1. orthorhombic silver aluminum sulfide (Pna21), (100) surface plane, 13.2 Å thick: PET-OMat-S (machine-learned potential) surface energy per unit area 0.41 J/m^2
2. monoclinic CaMnF6 (C2/m), (010) surface plane, 8.6 Å thick: DFT-LDA (remark: doubtful: it includes the strain energy of another functional's geometry) surface energy per unit area 0.70 J/m^2
3. monoclinic Zr2Ti2N3 (C2/m), (001) surface plane, 10.2 Å thick: r2SCAN+SOC (remark: doubtful: it includes the strain energy of another functional's geometry) surface energy per unit area 2.11 J/m^2
4. monoclinic Au5In (P2/m), (110) surface plane, 5.7 Å thick: r2SCAN+D3(BJ)+SOC (remark: doubtful: it includes the strain energy of another functional's geometry) surface energy per unit area 1.05 J/m^2
5. monoclinic PdAgO2 (C2/m), (100) surface plane, 5.7 Å thick: MS0 (remark: doubtful: it includes the strain energy of another functional's geometry) surface energy per unit area 1.05 J/m^2
6. InAlAsSb (Pmmn), (100) surface, 12.5 Å film: DFT (PBEsol) surface energy per unit area 0.45 J/m^2
7. orthorhombic tin monosulfide (P212121), (001) surface plane, 13.9 Å thick: DFT (PBEsol) surface energy per unit area 0.24 J/m^2
8. orthorhombic CaZn2GaAl (Imm2), (100) surface plane, 6.1 Å thick: r2SCAN+rVV10 (remark: doubtful: it includes the strain energy of another functional's geometry) surface energy per unit area 1.29 J/m^2
9. orthorhombic V6W5Mo (Immm), (001) surface plane, 19.3 Å thick: r2SCAN meta-GGA surface energy per unit area 3.14 J/m^2
10. cubic LaOH (F-43m), (110) surface plane, 7.9 Å thick: HSE06 hybrid DFT surface energy per unit area 0.73 J/m^2
11. monoclinic PtPd5 (C2/m), (100) surface plane, 9.0 Å thick: DFT-LDA (remark: doubtful: it includes the strain energy of another functional's geometry) surface energy per unit area 2.07 J/m^2
12. orthorhombic Sc3Ir2Cu (Cmmm), (100) surface plane, 9.1 Å thick: vdW-DF3-opt2 (remark: doubtful: it includes the strain energy of another functional's geometry) surface energy per unit area 1.70 J/m^2
13. orthorhombic strontium peroxide (Cmcm), (100) surface plane, 12.9 Å thick: DFT-LDA (remark: doubtful: it includes the strain energy of another functional's geometry) surface energy per unit area 0.49 J/m^2
14. tetragonal TaNb2As (I-4), (110) surface plane, 14.5 Å thick: optB88-vdW (remark: doubtful: it includes the strain energy of another functional's geometry) surface energy per unit area 1.83 J/m^2
15. Ta3Mo4 (R-3m), (0001) surface, 19.5 Å film: PET-OMat-S (machine-learned potential) surface energy per unit area 3.21 J/m^2
16. rhombohedral Zr3NbN4 (R-3m), (11-20) surface plane, 6.4 Å thick: optB88-vdW (remark: doubtful: it includes the strain energy of another functional's geometry) surface energy per unit area 2.80 J/m^2
17. tetragonal Sc4WRu5 (P4/mmm), (110) surface plane, 6.6 Å thick: DFT (PBEsol) surface energy per unit area 2.32 J/m^2
18. orthorhombic RhSn4 (Ccce), (110) surface plane, 8.3 Å thick: MS-PBEl (remark: doubtful: it includes the strain energy of another functional's geometry) surface energy per unit area 0.75 J/m^2
19. Cu2HgIn2S5 (Cm), (010) surface, 5.9 Å film: DFT (PBEsol) surface energy per unit area 0.54 J/m^2
20. hexagonal Ta2RuN3 (P-62m), (10-10) surface plane, 4.4 Å thick: r2SCAN meta-GGA surface energy per unit area 3.36 J/m^2
21. Y3ZnGa3Ge2 (P-62m), (10-10) surface, 18.3 Å film: PET-OMAD-S (machine-learned potential) surface energy per unit area 1.01 J/m^2
22. tetragonal ordered PdGe0.5Si0.5 (P4mm), (110) surface plane, 4.8 Å thick: DFT (PBEsol) surface energy per unit area 0.87 J/m^2
23. tetragonal SrCoZnP (P4/nmm), (101) surface plane, 10.6 Å thick: DFT (PBEsol) surface energy per unit area 0.79 J/m^2
24. tetragonal Cs4CaF5 (I4/m), (001) surface plane, 4.5 Å thick: r2SCAN+SOC surface energy per unit area 0.21 J/m^2